Computed values

Q: What does DFT (r2SCAN) give for an O atom (bonded to 2 In and 2 Zn; 3.12 Å from the defect) at interstitial H (charge -1; as a hydroxyl; nearest metals In at 2.5 Å, Zn at 2.6 Å, In at 2.8 Å, Zn at 2.8 Å and Zn at 2.8 Å) in reduced-density amorphous InGaZnO4 (ρ = 4.75 g cm⁻³) (remark: such values missed their lab check; a learned potential made the glass; metals trap two of the electrons, and in HSE06 such forms are almost never as stable as charge +1; includes a lasting rearrangement of the glass)?
A: The ¹⁷O C_Q is 2.57 MHz and the asymmetry parameter η of the electric field gradient tensor is 0.75.